DFT results

| crystal | system | theory | Zn-O Wiberg bond order (bond to the leaving group) | intrinsic atomic orbital charge on the central Zn [e] | intrinsic atomic orbital charge on the leaving O [e] |
|---|---|---|---|---|---|
| the third intermediate in the aqueous cleavage of the Zn-O bond of Zn(OH)(H2O)2-OZn(OH)(H2O)2 (a cluster model of an oxide of In, Ga, Zn or Sn, such as IGZO or ITO) by two HF | 3 further explicit waters, etchant at 1 mol/L, its parts already together, a path on which the metal first binds the new group; at this point: with the bond whole and a new group other than water on the metal | ωB97M-V/SMD//B3LYP-D4 | 0.08 | 1.57 | -0.81 |